Task: estimate the hybrid DFT (HSE06) result for Ni5Ge in No. 65.
Answer: calculated E_gap 0.00 eV

Task: estimate the HSE06+D3(BJ) result for Hf2PtS5Se in No. 156 (+2% [1-100] uniaxial strain, lateral dimensions fixed).
Answer: calculated E_gap 1.03 eV